{"compound": "Ba2TlInSb2", "space_group": "Cm", "method": "PET-OMat-S+D3(BJ) (machine-learned potential)", "bulk modulus [GPa]": 29}